DFT results

Task: estimate the r2SCAN result for a Zn atom (bonded to 4 O; 3.03 Å from the defect) at interstitial H (charge +1; as a hydroxyl; nearest metals In at 2.4 Å, In at 2.6 Å, Zn at 2.8 Å, Zn at 2.8 Å and Ga at 2.8 Å) in amorphous InGaZnO4 (cooled at 270 K/ps) (remark: such values missed their lab check; a learned potential made the glass).
Answer: ⁶⁷Zn quadrupolar coupling constant C_Q 24.6 MHz and asymmetry η_Q of the quadrupole coupling tensor 0.72